Simulation summary

Task: estimate the r²SCAN+rVV10 result for Y substituting for Hf in 1T-hafnium(IV) telluride (1 in 9) (remark: doubtful).
Answer: substitution energy -1.01 eV

Q: What does HSE06 give for Au substituting for Te (site 3 of 3) in alpha-diarsenic tritelluride (1 in 18) (remark: doubtful: it includes the strain energy of another functional's geometry)?
A: The substitution energy is 1.27 eV.

Q: What does r²SCAN give for Ru substituting for Rh (11-fold site) in SrRh₆Sb₃As (P6̄m2) (1 in 18)?
A: The substitution energy is 0.58 eV.

Task: estimate the PBEsol result for Si substituting for O in spinel magnesium orthogermanate (1 in 32).
Answer: substitution energy 9.57 eV

Task: estimate the r²SCAN+D3(BJ)+SOC result for W substituting for Hf (14-fold site) in Hf₃Ru₄Al (R3̄m) (1 in 12) (remark: doubtful: it includes the strain energy of another functional's geometry).
Answer: substitution energy 1.28 eV

Q: What does PBEsol give for Au substituting for Pd (site 2 of 2) in HfFePd₆ (P6₃/mmc) (1 in 24)?
A: The substitution energy is 0.20 eV.

Task: estimate the PBEsol result for S substituting for As (site 2 of 3) in In4Al3P4As3 (Cm) (1 in 9).
Answer: substitution energy -0.07 eV

Task: estimate the r²SCAN result for N substituting for O (2-fold site) in PdHgRh₂O₆ (Cmmm) (1 in 18).
Answer: substitution energy 2.65 eV